ωB97X-D3(BJ) run on the transition state of the gas-phase abstraction Co(EtCp)2 + CH3 → Co(cyclo[C(CH2CH2)CHCHCHCH])(EtCp) + CH4, triplet path finished: d(C–H) of the breaking bond = 1.32 angstrom, C-H Mayer bond order (breaking bond) = 0.53, bond-forming C···H distance = 1.37 angstrom, Mayer bond order of the forming C-H bond = 0.53
ωB97X-D3(BJ) run on the reactant complex of the gas-phase abstraction Rh(EtCp)(cod) + CH3 → Rh(cyclo[CH2CH2CHCHCH2CHCHCH])(EtCp) + CH4, doublet; cod: 1,5-cyclooctadiene finished: d(C–H) for the bond broken by the reaction = 1.10 angstrom, MBO(C–H) for the bond broken during the reaction = 0.94, C–H distance (bond formed in the reaction) = 5.31 angstrom, C-H MBO (bond formed on reaction) = 0.00
ωB97X-D3(BJ) run on reactant complex of the gas-phase abstraction Cu(P(CH3)3)(acac) + O → Cu(CH3C(O)CHC(CH2)O)(P(CH3)3) + OH, triplet; acac: acetylacetonate finished: d(C–H) for the bond broken by the reaction = 1.10 angstrom, MBO(C–H) for the bond broken during the reaction = 0.95, O–H distance (bond formed in the reaction) = 5.02 angstrom, O-H MBO (bond formed on reaction) = 0.00
ωB97X-D3(BJ) run on gas-phase abstraction Ni(dmap)2 + OH → Ni(CH3N(CH2)CH2CH(CH3)O)(dmap) + H2O, dmap: 1-dimethylamino-2-propoxide finished: d(C-H) for the reacting bond of reactant 1 = 1.10 angstrom, BO_Mayer(C–H) of the reacting bond in reactant 1 = 0.96, Ni partial charge in the first reactant (Hirshfeld scheme) = 0.17 e, q(C) at the reaction center of reactant 1 (Hirshfeld) = -0.05 e
ωB97X-D3(BJ) run on entrance-channel complex of the gas-phase Ti(CH3)Cl3 + Cl → Ti(CH2)Cl3 + HCl abstraction, multiplicity = 2 finished: d(C–H) for the bond broken by the reaction = 1.10 angstrom, MBO(C–H) for the bond broken during the reaction = 0.90, Cl–H distance (bond formed in the reaction) = 3.57 angstrom, Cl-H MBO (bond formed on reaction) = 0.00
ωB97X-D3(BJ) run on reactant complex of the gas-phase abstraction Pt(CH3)2(cod) + O → Pt(CH2)(CH3)(cod) + OH, triplet; cod: 1,5-cyclooctadiene finished: d(C–H) for the bond broken by the reaction = 1.10 angstrom, MBO(C–H) for the bond broken during the reaction = 0.94, O–H distance (bond formed in the reaction) = 2.74 angstrom, O-H MBO (bond formed on reaction) = 0.00
ωB97X-D3(BJ) run on reactant complex of the gas-phase abstraction MoH2(EtCp)2 + CH3 → MoH2(cyclo[C(CHCH3)CHCHCHCH])(EtCp) + CH4, multiplicity = 2 finished: d(C–H) for the bond broken by the reaction = 1.10 angstrom, MBO(C–H) for the bond broken during the reaction = 0.94, C–H distance (bond formed in the reaction) = 3.34 angstrom, C-H MBO (bond formed on reaction) = 0.00
ωB97X-D3(BJ) run on abstraction reaction of Al(CH3CH(CH3)O)(CH3)2 with O in the gas phase, yielding Al(CH3CH(CH2)O)(CH3)2 and OH finished: d(C-H) for the reacting bond of reactant 1 = 1.10 angstrom, BO_Mayer(C–H) of the reacting bond in reactant 1 = 0.97, Al partial charge in the first reactant (Hirshfeld scheme) = 0.61 e, q(C) at the reaction center of reactant 1 (Hirshfeld) = -0.12 e